Simulation summary

## ZrTa5C6 (space group No. 12)
r2SCAN, for the best-conducting or the mean polarisation results
remark: above a zero of ε1 at 2.48 eV that is too damped to count
lowest plasmon energy (best-conducting or mean polarization): 23.37 eV

## CoPt2Al4 (space group No. 166), wavelength: 633, thickness: 10
PBEsol, for the best-conducting or the mean polarisation results
remark: above a zero of ε1 at 2.90 eV that is too damped to count
lowest plasmon energy (best-conducting or mean polarization): 18.74 eV